crystal; symmetry; case; functional; remark; result
cubic cesium potassium antimonide; -; -; PBEsol; without LO-TO splitting; maximum zone-center phonon frequency (no LO-TO splitting) 110 cm^-1
orthorhombic Y₂Ag₃Pt₃P₂; Fmm2; -; AM05; -; mean atomic volume 17.9 Å³/atom
tetragonal NbIrCo₂; P4/mmm; -0.8% biaxial strain in the (110) plane; HSE06; -; "density of states N(E) averaged over approximately EF ± 0.2 eV 0.309 states/eV per atom; avg. Fermi velocity vF 5.429 10⁵ m/s; strain energy 3.195 meV/atom; ⟨σ∥⟩ (tension positive) -5.052 GPa"
triclinic Mg₄Zn₂Te₃S₃; P1; -; r2SCAN; -; enthalpy of formation -1.10 eV/atom